DFT results

According to N12, AuCu2(110) in I4/mmm (film thickness 4.3 Å) has a workfunction of 4.61 eV.

According to MACE-MPA-0 (machine-learned potential), In3SbTe2(100) in Immm (film thickness 6.5 Å) has a surface energy γ of 0.28 J m-2.